Crystal	Space group	Theory	net spin moment [μB/atom]
ErVS$_{4}$	I4$_{1}$/amd, #141	r²SCAN0	0.50